Calculated properties

r2SCAN molecular dynamics run on initially bare Ru(0001), then modified (added Cl: 5.3 per nm²), recoil ejection of RuCl from the surface, kick along the outward normal to the group fragment of 1 Ru and 1 Cl as a whole with ligands that it shared with its neighbours, which has 9 Ru-Ru and 2 Cl-Ru bonds to the surface and whose Ru lies 1.96 Å below the highest atom, 0.76 nm² cell at 0 K (remark: not checked against measurements) finished: outward kinetic energy left to the fragment of 1 Ru and 1 Cl once it has escaped (estimated after a recoil of 9.321 eV) = 0.25 eV, outward kinetic energy left to the fragment of 1 Ru and 1 Cl once it has escaped (estimated after a recoil of 12.16 eV) = 3.31 eV